## GaGe₃C₃N in Pm, #6
PET-OMAD-S (machine-learned potential) results
isotropic shear modulus μ (Hill approximation): 135.1 GPa
VRH Young's modulus: 322.1 GPa
Voigt-Reuss-Hill Poisson ratio ν_VRH: 0.193
HV (empirical estimate): 20.39 GPa
longitudinal wave speed cL in a polycrystal: 7.719 km s⁻¹
vt (polycrystal): 4.763 km s⁻¹

## RuIrCo₄ in Amm2, #38
r2SCAN meta-GGA results
N(E) within ~0.2 eV of EF: 0.949 states/eV per atom
spin polarization near the Fermi level: -20.27 %
maximum site-projected spin moment: 1.847 μ_B

## Y2Sc2Ge2N in I4/mmm, (100) surface, 6.4 Å film
HSE06 hybrid DFT results
theoretical energy gap: 0.00 eV

## BaAuAgGe₂ in I-4m2, #119, neutral Au vacancy (V_{Au}), supercell size: 25 atoms, reference: pure elements
MACE-MPA-0 (machine-learned potential) results
E_f: 1.02 eV

## VRh in P2/m, #10
r2SCAN meta-GGA results
heat of formation: -0.43 eV atom⁻¹

## InMnTiS₃ in Cmcm, #63, neutral In vacancy (V_{In}), 36-atom simulation cell
HSE06 hybrid DFT results
remark: not the ground state
N(E) within ~0.4 eV of EF: 0.220 states/eV per atom
spin polarization near the Fermi level: -45.13 %
net μ_spin per cell: 23.27 μ_B
maximum site-projected spin moment: 3.962 μ_B

## Au₈Cu (001) in I4/mmm, #139, film 3.9 angstroms in thickness
r2SCAN meta-GGA results
E_surf: 1.15 J m⁻²

## Ag2CdGeS4 in Pmn21, Mo substituting for Ag, 1 in 8
DFT-LDA results
remark: doubtful: it includes the strain energy of another functional's geometry
substitution energy E_sub: 1.77 eV

## CsCu₃S₂ in P-3m1, #164, As dopant on a S site (As_{S}), 1/12 substitution
WC results
remark: doubtful: the moment doesn't fit the electron count, so bands are partly filled on this k-mesh
net μ_spin per cell: 0.555 μ_B
maximum site-projected spin moment: 0.152 μ_B

## Zr₂Pt₃Si₄ in P2₁/c, #14, neutral Si-on-Pt antisite defect (Si_{Pt}) (7-fold site), supercell size: 36 atoms, reference: pure elements
SevenNet-l3i5 (machine-learned potential) results
E_f: 2.14 eV

## TiZr₂TaSe₈ in P2/m, #10
rVV10 results
volume: 24.3 Å3/atom

## IrIn3 in Pnma, (010) surface, 8.3 Å film
PET-MAD-S 1.6 (machine-learned potential) results
E_surf: 0.92 J m⁻²

## RbLi₂YCl₆ in R-3, #148
DFT (PBEsol) results
remark: without LO-TO splitting
highest Γ-point phonon frequency: 323 cm^-1

## Zn₃Ga₂Se₆ in R3, #146, Sb dopant on a Se site (Sb_{Se}) (site 1 of 4), 1/18 substitution
r²SCAN+SOC results
remark: doubtful: it includes the strain energy of another functional's geometry
substitution energy E_sub: 2.45 eV

## orthorhombic perovskite yttrium indate, Ti dopant on an In site (Ti_{In}), 1/8 substitution
r2SCAN meta-GGA results
net μ_spin per cell: 1 μ_B
maximum site-projected spin moment: 0.715 μ_B

## La₃Y₂ScTe₆ in P-1, #2, S dopant on a Te site (S_{Te}) (next to 3 La, 1 Sc and 2 Y), 1/18 substitution
DFT (PBEsol) results
N(E) within ~0.4 eV of EF: 0.638 states/eV per atom

## Zr₄SnPN₂ in P-6m2, #187
r²SCAN+D3(BJ) results
N(E) within ~0.4 eV of EF: 0.367 states/eV per atom

## CuAgSiSSe₂ in P2₁, #4
DFT (PBEsol) results
volume: 20.7 Å3/atom

## LiLa2FeO6 in R-3, In substituting for Li, 1 in 4
r2SCAN meta-GGA results
remark: not the ground state; doubtful
net μ_spin per cell: 12 μ_B
maximum site-projected spin moment: 2.768 μ_B

## KBr3 in R-3m, (10-10) surface, 10.7 Å film
r2SCAN meta-GGA results
ionisation energy: 6.25 eV

## SrAs (11-20) in P-6m2, #187, film 12.0 angstroms in thickness
DFT (PBEsol) results
remark: doubtful
N(E) within ~0.2 eV of EF: 0.332 states/eV per atom

## Hf₂NiAl₃ in R-3m, #166, Mn dopant on a Hf site (Mn_{Hf}), 1/8 substitution
DFT (PBEsol) results
remark: doubtful
net μ_spin per cell: 1.926 μ_B
maximum site-projected spin moment: 2.675 μ_B

## Sr2Ag2Ga in C2/c
DFT (PBEsol) results
B0: 42 GPa

## ordered Hf₀.₂₅Ti₀.₂₅Zr₁.₅Pd in I4mm, #107
HISS results
volume: 19.5 Å3/atom